{"formula": "Ba4N2HBr", "sg": "No. 166", "case": "neutral vacant Ba site (Vac_Ba) (6-fold site), relative to the pure elements, supercell of 32 atoms", "xc": "r²SCAN+D3(BJ)-ATM", "defect formation energy [eV]": 4.00}
{"formula": "TiCu4ZnAl2", "sg": "P4/mmm", "case": "neutral Al-on-Zn antisite, 32-atom cell, from the pure elements", "xc": "PET-OMAD-S (machine-learned potential)", "defect formation energy [eV]": -0.33}
{"formula": "NbPt3", "sg": "No. 139", "case": "neutral interstitial B atom (B_i), Pt-rich case, periodic cell with 36 atoms", "xc": "r²SCAN+SOC", "remark": "doubtful: it includes the strain energy of another functional's geometry", "defect formation energy [eV]": 1.26}
{"formula": "Cs2NaNbOF5", "sg": "No. 107", "case": "neutral native Na interstitial (Na_i), relative to the pure elements, supercell of 30 atoms", "xc": "PBEsol", "defect formation energy [eV]": 1.90}